Ba3In2Te4 (barium indium telluride) (P-3m1, no. 164); r²SCAN; net spin moment 0.00 μB/atom
Cs4Na4Sb (I4/m), (101) surface; r²SCAN; surface energy 0.06 J m⁻²